We ran DFT (r2SCAN) on DyCd4 (Imma) (remark: 4f moments left out) and found that its net spin moment is 0.00 μ_B/atom.

When ordered Mg0.25Zn0.75Te (I-42m) is calculated with NEVPT2, the ligand-field excitation energy to the ⁴T_1(F) state of cobalt(II) is 0.732 eV and the Co²⁺ ⁴A_2 → ⁴T_1(P) transition energy is 2.28 eV.